Simulation summary

formula  space group  system  theory  remark  result
KMo₃S₃  P6₃/m  Nb substitutional on Mo, 1/12 substitution  PBEsol  -  ΔE_sub -0.45 eV
SnGe₃(112̄0) surface  R3m  8.3 Å film with H-terminated surfaces  LDA  doubtful: it includes the strain energy of another functional's geometry  γ (relative to bulk and molecular H₂) 0.198 J m-2
Ir₂GeSi  P2₁  -  PBE  -  Hill-averaged shear modulus GH 65.48 GPa; polycrystalline Young's modulus (Hill) 179.1 GPa
In₃Ga₂AlN₆  P3m1  neutral N monovacancy (site 4 of 6), 36-atom supercell  PBEsol  -  mean outward displacement of first-shell atoms from the defect site 0.057 Å; largest displacement magnitude among host-lattice atoms 0.367 Å